When a substitutional Mo atom in the top layer of Ir(100) is calculated with BEEF-vdW on rescaled rev-vdW-DF2 geometries (remark: the same calculation in rev-vdW-DF2 missed its lab check on pure metals; the real surface reconstructs, unlike this one), the substitution energy (Mo taken from solid Mo, Ir returned to solid Ir) is -0.42 eV and the segregation energy (from the like site 3.8 Å deep, negative if this site is favored) is 0.51 eV.

When a Ga atom (bonded to 5 O; 3.91 Å from the defect) at an O vacancy holding one H (charge +1; as H on metal; the missing O was bonded to 3 In; nearest metals In at 2.0 Å, In at 2.2 Å, In at 2.5 Å, Ga at 3.4 Å and In at 3.4 Å) in In-Ga-O in the amorphous phase (In:Ga at. ratio 1:1) is calculated with LAK on r2SCAN geometries (remark: such values missed their lab check; a learned potential made the glass), the quadrupole coupling C_Q of ⁷¹Ga is 21.5 MHz.